Calculations on a ZrO2(110) (Pca21)/Au(110) (Fm-3m) stack with r²SCAN+rVV10 (remark: an idealized interface; this method failed its lab check) yield a reciprocal of the relaxed-ion interface capacitance per unit area of 1.8 m²/F and an additional equivalent oxide thickness (EOT) including ionic relaxation of 0.6 Å.
Calculations on an Y2SiO5(11-1) (C2/c)/Rh(111) (Fm-3m) stack with r²SCAN+rVV10 (remark: an idealized interface; this method failed its lab check) yield a reciprocal of the relaxed-ion interface capacitance per unit area of -0.2 m²/F and an additional equivalent oxide thickness (EOT) including ionic relaxation of -0.1 Å.
Calculations on I41/amd HfSiO4(110) on P-6m2 WC(10-11) with r²SCAN+rVV10 (remark: an idealized interface; this method failed its lab check) yield a reciprocal of the relaxed-ion interface capacitance per unit area of 0.3 m²/F and an additional equivalent oxide thickness (EOT) including ionic relaxation of 0.1 Å.
With r²SCAN+rVV10, we obtain for a La2Zr2O7(110) (Fd-3m)/Mo(110) (Im-3m) stack (remark: an idealized interface; this method failed its lab check) a reciprocal of the relaxed-ion interface capacitance per unit area of 1.1 m²/F and an additional equivalent oxide thickness (EOT) including ionic relaxation of 0.4 Å.
With r²SCAN+rVV10, we obtain for a ZrO2(111) (Fm-3m) (distorted by relaxation)/graphene stack (remark: it rests on a soft mode; an idealized interface; this method failed its lab check) a reciprocal of the relaxed-ion interface capacitance per unit area of 10.6 m²/F and an additional equivalent oxide thickness (EOT) including ionic relaxation of 3.7 Å.
With r²SCAN+rVV10, we obtain for a HfO2(001) (P42/nmc) (distorted by relaxation)/Ta(100) (Im-3m) stack (remark: an idealized interface; this method failed its lab check) a reciprocal of the relaxed-ion interface capacitance per unit area of 0.0 m²/F and an additional equivalent oxide thickness (EOT) including ionic relaxation of 0.0 Å.
Calculations on a Lu2O3(110) (Ia-3)/NiSi2(110) (Fm-3m) stack with r²SCAN+rVV10 (remark: an idealized interface; this method failed its lab check) yield a reciprocal of the relaxed-ion interface capacitance per unit area of 1.4 m²/F and an additional equivalent oxide thickness (EOT) including ionic relaxation of 0.5 Å.
Calculations on P4/nmm LaOF(001) on Fm-3m Pd(100) with r²SCAN+rVV10 (remark: an idealized interface; this method failed its lab check) yield a reciprocal of the relaxed-ion interface capacitance per unit area of -0.2 m²/F and an additional equivalent oxide thickness (EOT) including ionic relaxation of -0.1 Å.
Calculations on a TiO2(101) (I41/amd)/IrO2(100) (P42/mnm) stack with r²SCAN+rVV10 (remark: it rests on a soft mode; an idealized interface; this method failed its lab check) yield a reciprocal of the relaxed-ion interface capacitance per unit area of -0.2 m²/F and an additional equivalent oxide thickness (EOT) including ionic relaxation of -0.1 Å.
Calculations on P4/nmm LaOBr(001) on Fm-3m Pt(100) with r²SCAN+rVV10 (remark: an idealized interface; this method failed its lab check) yield a reciprocal of the relaxed-ion interface capacitance per unit area of -0.5 m²/F and an additional equivalent oxide thickness (EOT) including ionic relaxation of -0.2 Å.
Calculations on a MgAl2O4(100) (Fd-3m)/SrRuO3(010) (Pnma) stack with r²SCAN+rVV10 (remark: an idealized interface; this method failed its lab check) yield a reciprocal of the relaxed-ion interface capacitance per unit area of 2.0 m²/F and an additional equivalent oxide thickness (EOT) including ionic relaxation of 0.7 Å.
With r²SCAN+rVV10, we obtain for a Nb2O5(100) (C2/c)/Pt(111) (Fm-3m) stack (remark: it rests on a soft mode; an idealized interface; this method failed its lab check) a reciprocal of the relaxed-ion interface capacitance per unit area of -1.7 m²/F and an additional equivalent oxide thickness (EOT) including ionic relaxation of -0.6 Å.
Calculations on an AlGaN2(010) (Pmc21)/HfN(100) (Fm-3m) stack with r²SCAN+rVV10 (remark: an idealized interface; this method failed its lab check) yield a reciprocal of the relaxed-ion interface capacitance per unit area of -0.7 m²/F and an additional equivalent oxide thickness (EOT) including ionic relaxation of -0.3 Å.
Calculations on a SiO2(001) (I-42d) (distorted by relaxation)/ZrN(100) (Fm-3m) stack with r²SCAN+rVV10 (remark: an idealized interface; this method failed its lab check) yield a reciprocal of the relaxed-ion interface capacitance per unit area of 1.7 m²/F and an additional equivalent oxide thickness (EOT) including ionic relaxation of 0.6 Å.
With r²SCAN+rVV10, we obtain for a BN(0001) (P63/mmc)/TiC(100) (Fm-3m) stack (remark: an idealized interface; this method failed its lab check) a reciprocal of the relaxed-ion interface capacitance per unit area of 3.0 m²/F and an additional equivalent oxide thickness (EOT) including ionic relaxation of 1.0 Å.
Calculations on P3121 GeO2(10-10) on I41/amd Mo2N(101) with r²SCAN+rVV10 (remark: an idealized interface; this method failed its lab check) yield a reciprocal of the relaxed-ion interface capacitance per unit area of -2.1 m²/F and an additional equivalent oxide thickness (EOT) including ionic relaxation of -0.7 Å.
With r²SCAN+rVV10, we obtain for a Zr3GeO8(001) (I-42m)/TaN(100) (Fm-3m) stack (remark: an idealized interface; this method failed its lab check) a reciprocal of the relaxed-ion interface capacitance per unit area of 0.0 m²/F and an additional equivalent oxide thickness (EOT) including ionic relaxation of 0.0 Å.
With r²SCAN+rVV10, we obtain for a SrF2(110) (Fm-3m)/Cu(110) (Fm-3m) stack (remark: an idealized interface; this method failed its lab check) a reciprocal of the relaxed-ion interface capacitance per unit area of -1.4 m²/F and an additional equivalent oxide thickness (EOT) including ionic relaxation of -0.5 Å.
With r²SCAN+rVV10, we obtain for Fm-3m BaF2(111) on P-6m2 WC(10-11) (remark: an idealized interface; this method failed its lab check) a reciprocal of the relaxed-ion interface capacitance per unit area of -0.6 m²/F and an additional equivalent oxide thickness (EOT) including ionic relaxation of -0.2 Å.
With r²SCAN+rVV10, we obtain for a HfO2(001) (P42/nmc)/WC(10-10) (P-6m2) stack (remark: an idealized interface; this method failed its lab check) a reciprocal of the relaxed-ion interface capacitance per unit area of -0.7 m²/F and an additional equivalent oxide thickness (EOT) including ionic relaxation of -0.2 Å.
With r²SCAN+rVV10, we obtain for Pnma YAlO3(110) on P63/mmc Co(10-11) (remark: an idealized interface; this method failed its lab check) a reciprocal of the relaxed-ion interface capacitance per unit area of -0.4 m²/F and an additional equivalent oxide thickness (EOT) including ionic relaxation of -0.1 Å.
With r²SCAN+rVV10, we obtain for P3121 GeO2(10-10) on Fm-3m Ag(111) (remark: an idealized interface; this method failed its lab check) a reciprocal of the relaxed-ion interface capacitance per unit area of -0.8 m²/F and an additional equivalent oxide thickness (EOT) including ionic relaxation of -0.3 Å.